Calculated properties

We ran r2SCAN+rVV10 on the (1 1 1) face of Ba₂HgIrO₆ (Fm3̄m) and found that its γ_surf is 0.91 J m⁻². When Lu₂RuO₆ (Pbca) is calculated with DFT-r2SCAN, the maximum local moment m_max is 0.84 μB, the magnetization is 0.00 T and the E(lowest non-FM order) − E(FM) is -20 meV per magnetic atom. We ran the RPA on formation and cohesion (on r2SCAN's orbitals) on Sr₂ZnAsN (P2₁/m) (remark: from grey As) and found that its formation energy E_f at the RPA level is -0.95 eV per atom. We ran r2SCAN+U on CoCrZrO₅ (P1̄) and found that its maximum local moment m_max is 2.61 μB, its magnetization is 0.28 T, its absolute DOS spin polarization at E_F is 100 % and its E(lowest non-FM order) − E(FM) is -11 meV per magnetic atom. We ran a learned potential, quasi-harmonic to first order, on a structure that the potential relaxed and DFT didn't on Al₂W₃N₆ (Cm) and found that its average linear thermal expansion coefficient at 300 K (machine-learning potential) is 4.5 ppm/K, its mean linear thermal expansion coefficient from 300 to 1000 K predicted by a machine-learning potential is 5.9 ppm/K, its mean Grüneisen constant at 300 K using a machine-learned force field is 1.43 and its constant-volume temperature derivative of pressure at 300 K from a machine-learned force field is 4.01 MPa/K. We ran r2SCAN+U on NiInO₃ (Cmcm) and found that its modulus of elasticity in shear is 71 GPa and its tensile modulus is 188 GPa. When CoRhBi (Cmcm) (double counting: fixed, bands: r2scan, kelvin: 600) is calculated with r2SCAN+DMFT at 600 K with a fixed double counting, the proportion of states on the magnetic ions at the poorer edge of the DMFT band gap, defined as 0 if the gap is absent or set by a broad band is 0.00 %. We ran r2SCAN+U on Na₁₀Cu₆MgO₁₂ (Cm) (remark: the magnetic order is undecided) and found that its maximum local moment m_max is 0.63 μB, its magnetization is 0.20 T and its E(lowest non-FM order) − E(FM) is 0.4 meV per magnetic atom.